{"formula": "Ta2PdSe6", "sg": "C2/m", "case": "(40-1) surface, ending in Se over Se, Ta, Se and Pd", "xc": "r2SCAN+rVV10", "specific surface energy [J m⁻²]": 0.3}